DFT results

HfPt2Zn3 (space group P6/mmm) by r2SCAN → plasma frequency 4.96 eV, rms Fermi velocity 5.00 ×10⁵ m/s, resistivity times mean free path 11.8 ×10⁻¹⁶ Ω m², lowest plasma frequency 3.71 eV, highest plasma frequency 6.80 eV, resistivity times mean free path along best axis 7.33 ×10⁻¹⁶ Ω m²
Y2Si2O7 (space group P21/m) by r2SCAN → hole mass (along b) 2.8 m_e, hole mass (at 30° from c) 8.5 m_e, hole mass (at 30° from the normal to the bc plane) 19 m_e
BaSr2LaPd (space group P4/mmm) by r2SCAN → states at the Fermi level 0.81 per eV per atom
Cs2CdBr3Cl (space group Immm) by r2SCAN+rVV10 → electron mass (along b) 0.38 m_e, electron mass (along a) 0.43 m_e, electron mass (along c) 0.75 m_e
Mg6AuGa5 (space group Cmmm) by r2SCAN → formation energy -0.20 eV/atom
Zr6TiIn5 (space group P2/m) by r2SCAN → shear modulus 44.5 GPa, Young's modulus 116 GPa, Poisson ratio 0.31, density 7.42 g/cm³, hydrostatic bulk modulus 100 GPa, universal anisotropy index 1.4
Na3U3TaN8 (space group R-3m) by r2SCAN → energy above hull 96 meV/atom, cohesive energy 5.59 eV/atom, density 7.90 g/cm³, formation energy with spin-orbit coupling -1.230 eV/atom
Eu(BF4)Cl (space group Pmn21) by r2SCAN → mean Bader charge (Eu) 1.69 e, mean Bader charge (B) 2.52 e, mean Bader charge (Cl) -0.78 e, mean Bader charge (F) -0.86 e
La2In5Ge (space group Pbam) by r2SCAN → absorption of a small sphere in water (400 to 700 nm) 16 μm²/μm³, absorption of a small sphere in water (700 to 1350 nm) 3.3 μm²/μm³
Ba2La2MgTi3O12 (space group P-3) by r2SCAN → electron effective mass 1.80 m_e
TiTa5C3 (space group C2/m) by r2SCAN → resistivity times mean free path along worst axis 20.2 ×10⁻¹⁶ Ω m²
Tl2ZnSnSe4 (space group I-42m) by r2SCAN with spin–orbit coupling → valence spin splitting 0.00 meV, conduction spin splitting 5 meV, conduction spin splitting coefficient α 0.20 eV Å